an O vacancy with added 2 H near the interface of amorphous La2O3 on amorphous SiO2, 1.8 Å into the amorphous La2O3 from interface 1 by HSE06 (remark: one site in one model; a metastable level; includes a wider rearrangement of the stack; this method missed its lab check) -> E(+2/+1) − E$_{V}$, with E$_{V}$ of amorphous La$_{2}$O$_{3}$ 4.00 eV, E(+1/0) − E$_{V}$, with E$_{V}$ of amorphous La$_{2}$O$_{3}$ 2.68 eV